Simulation summary

At the ωB97M-V//ωB97X-D3(BJ) level, the gas-phase dissociation PMe⁺ → P⁺ + CH3 (remark: not checked against measurements) shows an energy change on dissociation at 0 K of 4.38 eV.
According to ωB97M-V//ωB97X-D3(BJ), the gas-phase dissociation RhF5⁻ → RhF4 + F⁻ (remark: not checked against measurements) has an energy change on dissociation at 0 K of 4.09 eV.